Computed values

aqueous Al(OH)2(H2O)-NHAl(OH)2(H2O) + HBr reaction (Al–N cleavage, AlN cluster model), pathway with the new ligand coordinating to the metal first, 3 additional explicit waters, preformed etchant complex at 1 mol/L; ωB97M-V/C-PCM//B3LYP-D4 (remark: this method missed its lab check; the change with temperature is unreliable; the metal has fewer neighbors than in many solids, so may react far more easily than its film; the metal may hold too few waters; ωB97M-V's barriers on metals are below measured ones; forms with a further bridge, which can be much lower, were left out); log10 of the Eyring rate constant per bond (s⁻¹) at 80 °C and 1 M preassociated etchant: 0.8
Pb/β-Mo2N(001) (single adatom, clean surface); transition-state theory on RPBE with rev-vdW-DF2's prefactor (remark: the same calculation in r2SCAN+rVV10 missed its lab check on barriers); single-path hopping rate in the most favorable direction at 25 °C: 0.97 s⁻¹; single-path hopping rate in the most favorable direction at 100 °C: 300 s⁻¹; single-path hopping rate in the most favorable direction at 250 °C: 200000 s⁻¹; single-path hopping rate in the most favorable direction at 400 °C: 7.4e+06 s⁻¹
hydroxylated (010) face of beta-Ga2O3 bearing 5.8 terminal and 5.8 bridging OH groups per square nanometer, Ga atom (in C2H6GaO; bonded to O and C, and to 2 O of the surface) of the adsorbed product of the step O-GaEt2* + H2O → O-GaEt(OH)* + C2H6 (earlier: GaEt3 binds at O-H and loses Et as C2H6), surface coverage 0.73 nm⁻²; r2SCAN on r2SCAN+rVV10 geometries (remark: the product may have lower forms); ground-state Bader charge of Ga: 1.68 e; Bader charge on Ga in the core-hole state, including the charge of the hole: 2.02 e; gain in QTAIM electron population of the adsorbate due to the core hole (exaggerates the charge transfer): 0.33
polar o-phase of ZrO2 (Pca2₁), coherent with the (011) plane of the polar phase at -2% biaxial strain, in its own most stable orientation; HSE06 on r2SCAN+rVV10 geometries (remark: not checked against measurements); computed Eg: 5.6 eV